Simulation summary

[r2SCAN] tetragonal Y5Pd2Sn (I4/mcm, #140): Vzz(Pd) = -6.60 ×10²¹ V/m², ηQ(Pd) = 0.59, size of the Pd NMR quadrupolar coupling CQ = 105 MHz, frequency of the uppermost Pd NQR line = 29.8 MHz, Vzz(Sn) = -1.75 ×10²¹ V/m², ηQ(Sn) = 0.00
[r²SCAN+U] rhombohedral Na2Ni3Cl8 (R-3m, #166): Vzz(Na) = -0.72 ×10²¹ V/m², ηQ(Na) = 0.00, size of the Na NMR quadrupolar coupling CQ = 1.81 MHz, frequency of the uppermost Na NQR line = 0.904 MHz, Vzz(Ni) = 1.46 ×10²¹ V/m², ηQ(Ni) = 0.07
[r²SCAN+U] tetragonal FeInTeO6 (P4_2nm, #102): Vzz(Te) = -2.53 ×10²¹ V/m², ηQ(Te) = 0.49
[r²SCAN+U] monoclinic Sr2GdMoO6 (P2_1/c, #14): Vzz(Sr) = -3.48 ×10²¹ V/m², ηQ(Sr) = 0.53, size of the Sr NMR quadrupolar coupling CQ = 25.7 MHz, frequency of the uppermost Sr NQR line = 4.18 MHz, Vzz(Gd) = 7.69 ×10²¹ V/m², ηQ(Gd) = 0.51
[r²SCAN+U] orthorhombic SrFeF5 (Immm, #71): Vzz(Sr) = 7.90 ×10²¹ V/m², ηQ(Sr) = 0.11, size of the Sr NMR quadrupolar coupling CQ = 58.2 MHz, frequency of the uppermost Sr NQR line = 9.70 MHz, Vzz(Fe) = -6.08 ×10²¹ V/m², ηQ(Fe) = 0.69
[r²SCAN+U] monoclinic Na9U3Si4O20F2 (P2/m, #10): Vzz(Si) = 2.58 ×10²¹ V/m², ηQ(Si) = 0.52, Vzz(F) = 1.95 ×10²¹ V/m², ηQ(F) = 0.15
[r2SCAN] monoclinic La2Pd6Sb (C2/m, #12): Vzz(La) = 2.66 ×10²¹ V/m², ηQ(La) = 0.39, size of the La NMR quadrupolar coupling CQ = 13.2 MHz, frequency of the uppermost La NQR line = 2.80 MHz, Vzz(Sb) = 3.29 ×10²¹ V/m², ηQ(Sb) = 0.22
[r2SCAN] Sr2Ru2Ge2N (C2/m): Vzz(N) = -2.96 ×10²¹ V/m², ηQ(N) = 0.61, size of the N NMR quadrupolar coupling CQ = 1.46 MHz, frequency of the uppermost N NQR line = 1.32 MHz
[r2SCAN] orthorhombic BaGaO(BO3) (Pccn, #56): Vzz(Ba) = -5.98 ×10²¹ V/m², ηQ(Ba) = 0.85, size of the Ba NMR quadrupolar coupling CQ = 34.2 MHz, frequency of the uppermost Ba NQR line = 19.0 MHz, Vzz(Ga) = -2.89 ×10²¹ V/m², ηQ(Ga) = 0.56
[r2SCAN] tetragonal Li2GdYF8 (I-4, #82): Vzz(Gd) = -7.19 ×10²¹ V/m², ηQ(Gd) = 0.00, size of the Gd NMR quadrupolar coupling CQ = 221 MHz, frequency of the uppermost Gd NQR line = 110 MHz, Vzz(Y) = -2.86 ×10²¹ V/m², ηQ(Y) = 0.00
[r²SCAN+rVV10] monoclinic Tl2Ba3I8 (C2/m, #12): Vzz(Tl) = 5.50 ×10²¹ V/m², ηQ(Tl) = 0.40
[r2SCAN] rhombohedral Ba2CaPd9 (R-3m, #166): Vzz(Ba) = -0.85 ×10²¹ V/m², ηQ(Ba) = 0.00, size of the Ba NMR quadrupolar coupling CQ = 4.84 MHz, frequency of the uppermost Ba NQR line = 2.42 MHz, Vzz(Ca) = 3.22 ×10²¹ V/m², ηQ(Ca) = 0.00